{"compound": "TaNbW2Se8", "space_group": "P3m1", "method": "rVV10", "density of electronic states g(E) within roughly 0.4 eV on either side of the Fermi level [states/eV per atom]": 0.404}
{"compound": "hexagonal BPt2", "space_group": "P6_3/mmc", "system": "Ru substituting for Pt, 1-in-16 replacement", "method": "SOGGA11", "density of electronic states g(E) within roughly 0.4 eV on either side of the Fermi level [states/eV per atom]": 0.503}
{"compound": "orthorhombic MoPRh", "space_group": "Pnma", "system": "neutral antisite P on the Rh sublattice, 24-atom supercell", "method": "PBEsol", "density of electronic states g(E) within roughly 0.4 eV on either side of the Fermi level [states/eV per atom]": 0.608}
{"compound": "orthorhombic Ga6Ti5V", "space_group": "Immm", "system": "neutral antisite Ga on the Ti sublattice (site 2 of 3), 36-atom supercell", "method": "r²SCAN", "density of electronic states g(E) within roughly 0.4 eV on either side of the Fermi level [states/eV per atom]": 0.585}
{"compound": "rhombohedral As3GeTe3Y8", "space_group": "R-3m", "method": "r2SCAN+SOC", "density of electronic states g(E) within roughly 0.4 eV on either side of the Fermi level [states/eV per atom]": 0.404}
{"compound": "tetragonal In5La9Ru4", "space_group": "I4/mmm", "system": "Mg substituting for In (8-fold site), 1-in-10 replacement", "method": "HISS", "density of electronic states g(E) within roughly 0.4 eV on either side of the Fermi level [states/eV per atom]": 0.503}
{"compound": "cubic As6Mg4Rh7", "space_group": "Im-3m", "system": "neutral As vacancy, 34-atom supercell", "method": "PBEsol", "density of electronic states g(E) within roughly 0.4 eV on either side of the Fermi level [states/eV per atom]": 0.359}
{"compound": "triclinic S8Se2TaW4", "space_group": "P1", "system": "As substituting for Se (site 2 of 2), 1-in-4 replacement", "method": "r2SCAN+D3(BJ)", "remark": "doubtful: the average over energy may be far from the value at the Fermi level itself, and can even change the other way", "density of electronic states g(E) within roughly 0.4 eV on either side of the Fermi level [states/eV per atom]": 0.299}
{"compound": "rhombohedral C5Ti8", "space_group": "R-3m", "method": "LDA (VWN)", "density of electronic states g(E) within roughly 0.4 eV on either side of the Fermi level [states/eV per atom]": 0.532}
{"compound": "CuZnBi", "space_group": "F-43m", "system": "neutral Zn-on-Bi antisite, 24-atom cell", "method": "r²SCAN", "density of electronic states g(E) within roughly 0.4 eV on either side of the Fermi level [states/eV per atom]": 0.326}
{"compound": "hexagonal C2GaMgV4", "space_group": "P-6m2", "system": "neutral C vacancy, 32-atom supercell", "method": "PBEsol", "density of electronic states g(E) within roughly 0.4 eV on either side of the Fermi level [states/eV per atom]": 0.762}
{"compound": "TiPt5P", "space_group": "P4/mmm", "system": "Te substituting for P, 1 in 4", "method": "r2SCAN+SOC", "density of electronic states g(E) within roughly 0.4 eV on either side of the Fermi level [states/eV per atom]": 0.633}